| formula | symmetry | case | functional | remark | result |
|---|---|---|---|---|---|
| tetragonal ZnAl2Te4 (zinc aluminum telluride) | I-4, no. 82 | In substituting for Zn | r²SCAN+rVV10 with HSE06 band edges | further charges may be stable | transition level ε(−/+) measured from the VBM 1.83 eV; transition level ε(−/+) measured down from the CBM 0.61 eV |
| tetragonal ThOSe (thorium oxyselenide) | P4/nmm, no. 129 | O vacancy | HSE06 hybrid DFT | further charges may be stable | transition level ε(+/2+) measured from the VBM 0.80 eV; transition level ε(+/2+) measured down from the CBM 0.81 eV; transition level ε(0/+) measured from the VBM 1.43 eV; transition level ε(0/+) measured down from the CBM 0.18 eV |
| CdZnTe2 | Cm | Cd vacancy, site 2a at 0.24 0 0.74 | HSE06 hybrid DFT | - | transition level ε(0/2+) measured from the VBM 0.23 eV; transition level ε(0/2+) measured down from the CBM 1.60 eV; transition level ε(−/0) measured from the VBM 0.31 eV; transition level ε(−/0) measured down from the CBM 1.52 eV; transition level ε(2−/−) measured from the VBM 0.65 eV; transition level ε(2−/−) measured down from the CBM 1.18 eV |
| monoclinic Zn2Si2SbAs3 | C2, no. 5 | antisite Si on the Zn sublattice | HSE06 hybrid DFT | further charges may be stable | transition level ε(+/2+) measured from the VBM 0.85 eV; transition level ε(+/2+) measured down from the CBM 0.53 eV; transition level ε(0/+) measured from the VBM 1.01 eV; transition level ε(0/+) measured down from the CBM 0.37 eV |
| RbTmP4O12 | P21/c | Tm on Rb's site | HSE06 hybrid DFT | further charges may be stable; 4f levels left out | transition level ε(+/2+) measured from the VBM 5.65 eV; transition level ε(+/2+) measured down from the CBM 1.93 eV; transition level ε(0/+) measured from the VBM 6.81 eV; transition level ε(0/+) measured down from the CBM 0.77 eV |
| cubic indium(III) oxide | - | defect pair of N substituting for O and an In vacancy | HSE06 hybrid DFT | - | transition level ε(2+/4+) measured from the VBM 1.02 eV; transition level ε(2+/4+) measured down from the CBM 1.59 eV; transition level ε(0/2+) measured from the VBM 2.38 eV; transition level ε(0/2+) measured down from the CBM 0.22 eV |
| triclinic Bi6Ti3TeO18 | P1, no. 1 | N substituting for O, site 1a: 0.39 0.36 0.41 | HSE06 hybrid DFT | - | transition level ε(0/+) measured from the VBM 1.21 eV; transition level ε(0/+) measured down from the CBM 2.54 eV; transition level ε(−/0) measured from the VBM 1.48 eV; transition level ε(−/0) measured down from the CBM 2.27 eV |
| eulytite-type bismuth germanate | - | Cl substituting for O | r²SCAN with HSE06 band edges | further charges may be stable | transition level ε(−/+) measured from the VBM 2.85 eV; transition level ε(−/+) measured down from the CBM 2.11 eV |
| monoclinic CaO2 (calcium peroxide) | C2/c, no. 15 | interstitial H | HSE06 hybrid DFT | further charges may be stable | transition level ε(0/+) measured from the VBM 0.70 eV; transition level ε(0/+) measured down from the CBM 4.47 eV; transition level ε(−/0) measured from the VBM 1.00 eV; transition level ε(−/0) measured down from the CBM 4.17 eV |
| monoclinic MgGeN2 (magnesium germanium nitride) | Cm, no. 8 | antisite N on the Ge sublattice, site 2a: 0.5 0 0.51 | r²SCAN with HSE06 band edges | - | transition level ε(0/+) measured from the VBM 0.59 eV; transition level ε(0/+) measured down from the CBM 2.17 eV; transition level ε(−/0) measured from the VBM 1.76 eV; transition level ε(−/0) measured down from the CBM 1.00 eV |
| tetragonal Li5La5Si4N12 | P-4b2, no. 117 | Li vacancy, atomic position 8i: 0.12, 0.29, 0.14 | HSE06 hybrid DFT | further charges may be stable | transition level ε(−/0) measured from the VBM 0.44 eV; transition level ε(−/0) measured down from the CBM 3.10 eV |
| Sr4Ta2O9 | P63/m | O vacancy, site 12i at 0.08 0.35 0.6 | HSE06 hybrid DFT | - | transition level ε(2−/−) measured from the VBM 5.62 eV; transition level ε(2−/−) measured down from the CBM 0.28 eV |
| LaV3O9 | P21/m | Si on V's site, site 2e at 0.74 0.25 0.35 | r²SCAN with HSE06 band edges | - | transition level ε(0/+) measured from the VBM 1.04 eV; transition level ε(0/+) measured down from the CBM 3.16 eV; transition level ε(−/0) measured from the VBM 1.41 eV; transition level ε(−/0) measured down from the CBM 2.80 eV |
| Ruddlesden–Popper Sr3Ti2O7 | - | Li substituting for Sr, Wyckoff 4e, x = 0, y = 0, z = 0.18 | r²SCAN with HSE06 band edges | further charges may be stable | transition level ε(−/2+) measured from the VBM 0.93 eV; transition level ε(−/2+) measured down from the CBM 2.51 eV |
| α-Al2O3 | R-3c | Ge on Al's site next to a vacancy of O | PBE0 | Ge_Al–v_O can rearrange into a lower defect | transition level ε(+/3+) measured from the VBM 2.71 eV; transition level ε(0/+) measured from the VBM 6.09 eV; transition level ε(−/0) measured from the VBM 6.38 eV; transition level ε(2−/−) measured from the VBM 7.05 eV |
| orthorhombic BiPS4 (bismuth thiophosphate) | Ibca, no. 73 | Sn substituting for Bi, Wyckoff 8e, x = 0, y = 0.25, z = 0.11 | HSE06 hybrid DFT | - | transition level ε(−/+) measured from the VBM 1.06 eV; transition level ε(−/+) measured down from the CBM 1.22 eV |
| β-NaFeO2-type magnesium silicon nitride | - | antisite Si on the N sublattice, site 4a: 0.11 0.16 0.42 | DD-RSH-CAM | further charges may be stable | transition level ε(2+/3+) measured from the VBM 1.33 eV; transition level ε(2+/3+) measured down from the CBM 5.12 eV; transition level ε(+/2+) measured from the VBM 1.90 eV; transition level ε(+/2+) measured down from the CBM 4.55 eV; transition level ε(0/+) measured from the VBM 2.42 eV; transition level ε(0/+) measured down from the CBM 4.03 eV |
| pyrope (Mg3Al2Si3O12) | - | F substituting for O | r²SCAN with HSE06 band edges | - | transition level ε(−/+) measured from the VBM 5.65 eV; transition level ε(−/+) measured down from the CBM 1.40 eV |
| α-quartz germania | - | defect pair of F substituting for O and Hf substituting for Ge | r2SCAN meta-GGA | F_O–Hf_Ge(-1) has rearranged away from the named sites | transition level ε(−/+) measured from the VBM 3.32 eV |
| YCoO3 | Pnma | V on Co's site | HSE06 hybrid DFT | further charges may be stable | transition level ε(0/2+) measured from the VBM 1.48 eV; transition level ε(0/2+) measured down from the CBM 1.69 eV; transition level ε(−/0) measured from the VBM 2.56 eV; transition level ε(−/0) measured down from the CBM 0.61 eV |
| cubic Na3AsS3 (sodium thioarsenite) | P2_13, no. 198 | antisite Na on the As sublattice | r²SCAN with HSE06 band edges | - | transition level ε(0/2+) measured from the VBM 1.04 eV; transition level ε(0/2+) measured down from the CBM 2.39 eV; transition level ε(2−/−) measured from the VBM 2.04 eV; transition level ε(2−/−) measured down from the CBM 1.39 eV |
| rhombohedral KDyS2 (potassium dysprosium sulfide) | R-3m, no. 166 | S vacancy | DD-RSH-CAM | further charges may be stable; 4f levels left out | transition level ε(+/2+) measured from the VBM 2.51 eV; transition level ε(+/2+) measured down from the CBM 1.46 eV; transition level ε(0/+) measured from the VBM 3.36 eV; transition level ε(0/+) measured down from the CBM 0.61 eV |
| double perovskite calcium orthotellurate | - | C substituting for O, Wyckoff 4e, x = 0.26, y = 0.73, z = 0.43 | r²SCAN with HSE06 band edges | - | transition level ε(2+/4+) measured from the VBM 2.48 eV; transition level ε(2+/4+) measured down from the CBM 2.97 eV; transition level ε(2−/−) measured from the VBM 4.45 eV; transition level ε(2−/−) measured down from the CBM 1.00 eV |
| bixbyite dysprosia | - | P substituting for Dy, Wyckoff 24d, x = 0.28, y = 0, z = 0.25 | HSE06 hybrid DFT | further charges may be stable; 4f levels left out | transition level ε(0/2+) measured from the VBM 3.76 eV; transition level ε(0/2+) measured down from the CBM 1.73 eV |
| ferroelectric lithium tantalate | R3c, no. 161 | antisite Li on the Ta sublattice | HSE06 hybrid DFT | - | transition level ε(4−/0) measured from the VBM 2.05 eV; transition level ε(4−/0) measured down from the CBM 3.36 eV |
| rhombohedral Ba3Al3As5 (barium aluminum arsenide) | R-3c, no. 167 | As vacancy, Wyckoff 18e, x = 0.63, y = 0, z = 0.25 | r²SCAN+rVV10 with HSE06 band edges | further charges may be stable | transition level ε(−/0) measured from the VBM 1.55 eV; transition level ε(−/0) measured down from the CBM 0.40 eV |
| tetragonal CaAu2O4 (calcium gold oxide) | I4_1/a, no. 88 | interstitial H | r²SCAN with HSE06 band edges | - | transition level ε(0/+) measured from the VBM 2.31 eV; transition level ε(0/+) measured down from the CBM 1.04 eV |
| triclinic AlVO4 (aluminium vanadate) | P-1, no. 2 | interstitial H | r²SCAN with HSE06 band edges | - | transition level ε(0/+) measured from the VBM 3.26 eV; transition level ε(0/+) measured down from the CBM 1.46 eV |
| orthorhombic Cu2SiSeS2 | Imm2, no. 44 | antisite Si on the Cu sublattice | r²SCAN with HSE06 band edges | further charges may be stable | transition level ε(+/3+) measured from the VBM 0.12 eV; transition level ε(+/3+) measured down from the CBM 1.14 eV; transition level ε(0/+) measured from the VBM 1.04 eV; transition level ε(0/+) measured down from the CBM 0.23 eV; transition level ε(−/0) measured from the VBM 1.08 eV; transition level ε(−/0) measured down from the CBM 0.19 eV |
| monoclinic BiSb3Te6 | Cm, no. 8 | Sb vacancy, site 2a: 0.19 0 0.4 | r²SCAN+rVV10 with HSE06 band edges | - | transition level ε(−/0) measured from the VBM 0.00 eV; transition level ε(−/0) measured down from the CBM 0.52 eV; transition level ε(2−/−) measured from the VBM 0.00 eV; transition level ε(2−/−) measured down from the CBM 0.51 eV; transition level ε(3−/2−) measured from the VBM 0.01 eV; transition level ε(3−/2−) measured down from the CBM 0.51 eV |
| cubic Zn3BeSe4 (zinc beryllium selenide) | P-43m, no. 215 | Be vacancy | HSE06 hybrid DFT | - | transition level ε(2−/−) measured from the VBM 0.75 eV; transition level ε(2−/−) measured down from the CBM 2.24 eV |
| CsBiF6 | R-3 | interstitial H | HSE06 hybrid DFT | - | transition level ε(0/+) measured from the VBM 3.58 eV; transition level ε(0/+) measured down from the CBM 1.82 eV; transition level ε(−/0) measured from the VBM 4.59 eV; transition level ε(−/0) measured down from the CBM 0.80 eV |